First-principles data

* LiCr5Se8 (C2/m, monoclinic): r2SCAN fit to orders, mean field Curie temperature TC in the mean-field approximation (energy-mapping method) 364 K
* LiPdCrF6 (P-31c, trigonal): r2SCAN+U fit to orders, mean field Curie temperature TC in the mean-field approximation (energy-mapping method) 166 K
* NaCuFe2S4 (Pc, monoclinic), transition: Curie: r2SCAN fit to orders, mean field Curie temperature TC in the mean-field approximation (energy-mapping method) 1792 K
* Mg2NiFeO4 (Imma, orthorhombic), transition: Curie: r2SCAN+U fit to orders, mean field Curie temperature TC in the mean-field approximation (energy-mapping method) 100 K